1. CdSr₄O₅(001) surface [I4/m]: r2SCAN ionization potential (IP) 3.92 eV